Calculated properties

Q: What does r²SCAN give for Nᵢ diffusion in hexagonal close-packed Ru (path: the lowest for long-range travel along one line)?
A: The migration barrier is 0.99 eV.

Q: What does HSE06 on r²SCAN geometries give for a Ga atom (bonded to 5 O at 1.87 to 2.03 Å) in amorphous In-Ga-Zn oxide (In:Ga:Zn = 2:3:1) (defect-free, quenched sample 1) (remark: such values missed their lab check; a learned potential made the glass)?
A: The ⁷¹Ga QCC (C_Q) is 28.4 MHz.

Task: estimate the GGA-PBEsol result for Ti in the symmetric tilt Σ3(112)/[11̄0] GB of fcc Rh (one solute atom per 0.71 nm²) (remark: the same calculation in r2SCAN missed its lab check).
Answer: lowest segregation energy, referenced to a substitutional site in bulk Rh (negative values favour segregation) 0.04 eV

Q: What does r²SCAN+rVV10 give for one CO molecule in amorphous Si4O5N2 (at one cell's bottleneck, in a ring of 6 Si, 1 N and 5 O atoms, centred 1.98 Å from the nearest atom of the undisturbed glass, closest contact C to O 2.39 Å, at the transition state) (remark: a learned potential made the glass; for the intact gas, which may also react with the glass)?
A: The rigid-host harmonic ω_max of the guest is 2090 cm⁻¹, the 2nd highest harmonic vibrational wavenumber of the guest in the rigid glass is 390 cm⁻¹, the ω_harm of the guest (3rd highest mode, fixed host) is 320 cm⁻¹, the ω_harm of the guest (4th highest mode, fixed host) is 260 cm⁻¹ and the ω_harm of the guest (5th highest mode, fixed host) is 210 cm⁻¹.

Q: What does PBEsol on r²SCAN+rVV10 geometries give for a vacuum-separated HfO₂ (001) slab containing 6 cation planes and constructed from the non-centrosymmetric orthorhombic structure (space group Pca2_1) (polar axis c, 1×2 cell, with 2 × (OH⁻ added on the positive face and H⁺ added on the negative face), doped with 1 Al for Hf and 1 F for O per 52 Å² cell, dopants in the outermost cation layer at the polarization's positive face) (remark: not checked against measurements; sensitive to the arrangement of H)?
A: The change in E_vac(positive polar face) − E_vac(negative polar face) due to doping is -0.09 eV.

Q: What does LAK on r²SCAN geometries give for an O atom (bonded to 3 Ga at 1.79 to 1.94 Å) in am-Ga₂O₃ (defect-free, quenched sample 1) (remark: such values missed their lab check; a learned potential made the glass)?
A: The oxygen-17 quadrupolar coupling C_Q is 4.60 MHz.

Q: What does RPBE ΔSCF on r²SCAN+rVV10 geometries give for a surface Al atom (bonded to 6 Ni and 2 Al, and to N of the adsorbate; 0.2 Å above the adsorbate-free surface's top heavy atom) beside intact adsorbed aniline on pristine NiAl (110) facet (coverage 1.08 per nm²) (remark: its lab check passed, but had no case like this)?
A: The Al 2p3/2 CLS relative to the substrate component is 0.29 eV.

Q: What does r²SCAN on HSE06 geometries give for titanium substituting for hafnium in monoclinic HfO₂ (charge -1, spin 1/2, about C1 symmetry, nucleus: Ti with 7 O at 2.03 to 2.32 Å, part of the defect and with the most spin)?
A: The spin density integrated over the atom's Voronoi cell is 0.883 electrons.

Task: estimate the ωB97M-V/SMD//B3LYP-D4 result for H₃PO₄-assisted hydrolysis of the Si–O bond in the SiO₂ cluster model SiF₃-OSi(OH)₂F in aqueous solution (3 further explicit waters, etchant at 1 mol/L, associative path) (remark: this method missed its lab check; no saddle was found, so a constrained structure stands in for it).
Answer: electronic energy of the first transition state (Si-O bond formation) relative to the separated reactants -30.2 kJ/mol

Task: estimate the HSE06 on r²SCAN geometries result for a Ga atom (neighbours O at 1.82, 1.85 and 1.94 Å; nearest metal Zn at 2.84 Å; 1.83 Å from the defect) with the most spin in its sphere at an O vacancy holding one H (charge 0; as H on metal; the missing O was bonded to 1 In, 1 Ga and 2 Zn; nearest metals Ga at 1.8 Å, Zn at 2.1 Å, In at 2.4 Å, Zn at 2.5 Å and Ga at 3.5 Å) in amorphous InGaZnO4 (cooled at 3 K/ps) (remark: not checked against measurements; a learned potential made the glass; it may ionize in a larger cell; this method's Ga and In couplings were 30 to 70% too small in two measured radicals; the isotropic part lacks core polarization; this form is never the stable one in HSE06).
Answer: isotropic ⁶⁹Ga hyperfine interaction A_iso 1612 MHz, smallest-magnitude ⁶⁹Ga A-tensor principal value 1545 MHz, principal ⁶⁹Ga hyperfine coupling constant of intermediate magnitude 1547 MHz and largest-magnitude principal component of the gallium-69 hyperfine interaction 1744 MHz

Q: What does optB88-vdW//r²SCAN+rVV10 give for the reaction Ru(PhEt)(Et-chd) → Ru(PhEt)* + Et-chd (Ru(PhEt)(Et-chd) = (1-ethyl-1,4-cyclohexadiene)(ethylbenzene)ruthenium) on OH-terminated amorphous TiO₂ (4.1 OH nm⁻²) (1.46 nm² cell) (remark: not checked against measurements; its electronic state is in doubt; may be too low, as electrons probably enter the slab's coarsely sampled conduction band; one patch of a glass that a learned potential made)?
A: The reaction energy from the separated reactants to the separated products is 0.56 eV.

Q: What does DD-PBE0 on HSE06 geometries give for zinc substituting for silicon in beta-Si₃N₄ (charge 0, spin 1, about Cs symmetry, nucleus: Si with 4 N at 1.72 to 1.75 Å, 1.75 Å from the atom with the most spin, mean of 2 alike)?
A: The spin density integrated over the atom's Voronoi cell is 0.003 electrons.

Task: estimate the harmonic transition-state theory on RPBE//rev-vdW-DF2 result for the reaction Hf(N(CH3)2)* → Hf(CH3NCH2)* + H* on Hf/N-terminated HfN(100) (remark: the program warned about an electronic state; the barrier may be too low, as DFT didn't follow the whole path).
Answer: log10 of the rate constant of the forward reaction in s⁻¹ at 200 °C 8.3, log10 of the rate constant of the forward reaction in s⁻¹ at 300 °C 9.1, log10 of the rate constant of the forward reaction in s⁻¹ at 400 °C 9.6 and lg(k_rev/s⁻¹) at 300 °C, site-normalised, unit coverages 6.2

Q: What does PBE0-D3(BJ)/SMD//B3LYP-D4 give for the aqueous cleavage of the B-N bond of B(OH)2-NHBH2 (a cluster model of boron nitride) by HF with H3O⁺ (3 further explicit waters, etchant at 1 mol/L, its parts already together, associative path) (remark: this method missed its lab check; the change with temperature is unreliable)?
A: The log10 k (Eyring, per bond, k in s⁻¹, 80 °C, 1 M preassociated etchant) is 2.1.

Q: What does r²SCAN+rVV10 give for the reaction HfCp(NMe2)3 → C11H22HfN3* + H* (by C-H scission; HfCp(NMe2)3 = (cyclopentadienyl)tris(dimethylamido)hafnium) at a full inhibitor layer of pyrrole (bound by pyrrole → C4H4N* + ½ H2; 4.0 per nm²), less one molecule per cell, on Cu (111), bare (1.48 nm² cell)?
A: The Bader charge on the reacting Cu atom in the transition state is 0.06 e, the Bader charge on the reacting C atom in the transition state is 0.55 e and the Bader charge on the reacting H atom in the transition state is -0.22 e.

Q: What does ωB97M-V//ωB97X-D3(BJ) give for the gas-phase dissociation Ga(O2CH)⁻ (rearranged) → Ga⁻ + O2CH (remark: not checked against measurements; an atom's spin-orbit lowering may be too small)?
A: The 0 K dissociation energy is 4.69 eV.